* Re2Hf (P6_3/mmc, hexagonal), (10-10) surface, 9.0 Å slab: PET-MAD-S 1.6 (machine-learned potential) surface energy 3.11 J/m2
* Ru (Fm-3m), (111) surface, 13.2 Å film: DFT-PBEsol (remark: doubtful: it includes the strain energy of another functional's geometry) surface energy 2.72 J/m2
* zinc-blende AlAs (F-43m), (110) surface, 14.1 Å film: PBE+D3 (remark: doubtful: it includes the strain energy of another functional's geometry) surface energy 0.95 J/m2
* rock-salt PbTe (Fm-3m), (001) surface, 9.7 Å film: DFT (LDA) (remark: doubtful: it includes the strain energy of another functional's geometry) surface energy 0.33 J/m2
* Ag (R-3m, rhombohedral), (11-20) surface, 5.7 Å slab: MEAM (force field) surface energy 0.95 J/m2; vs expt.: Ag (Fm-3m): mean surface energy = 1.1 J/m² (solid-vapour, at the melting point)
* anatase-type ZrO2, (100) surface, 10.1 Å slab: rSCAN (remark: doubtful: it includes the strain energy of another functional's geometry) surface energy 1.13 J/m2; vs expt.: ZrO2 (monoclinic, P21/c): mean surface energy = 2.9 J/m² (surface enthalpy, hydrated surface, averaged over facets, calorimetry on nanoparticles)
* MgCaSi (Pnma, orthorhombic), (010) surface, 4.4 Å slab: DFT-PBE (remark: doubtful: it includes the strain energy of another functional's geometry) surface energy 1.00 J/m2
* ordered PbTe0.25S0.25Se0.5 (P4mm, tetragonal), (110) surface, 6.1 Å slab: DFT-r2SCAN (remark: doubtful: it includes the strain energy of another functional's geometry) surface energy 0.13 J/m2
* corundum-type In2O3 (R-3c, rhombohedral), (0001) surface, 9.7 Å slab: SevenNet-l3i5 (machine-learned potential) surface energy 0.99 J/m2
* PtPdGeSi (Pmn21), (100) surface, 7.2 Å film: MACE-MPA-0 (machine-learned potential) surface energy 1.22 J/m2
* BaCl2 (P-62m, hexagonal), (10-10) surface, 13.9 Å slab: SevenNet-l3i5 (machine-learned potential) surface energy 0.19 J/m2
* NiMoSi (F-43m, cubic), (110) surface, 9.9 Å slab: DFT-PBE surface energy 1.74 J/m2